First-principles data

an O vacancy with added H near the interface of monoclinic HfO2(001) on amorphous SiO2 (0.2 Å into the monoclinic HfO2 from interface 1) was studied in HSE06 (remark: one site in one model; the passivant doesn't stay bonded at the defect; its depth differs with its charge; this method missed its lab check), where its a_iso (177Hf, atom with the most spin, q = +2) equals -17.2 MHz.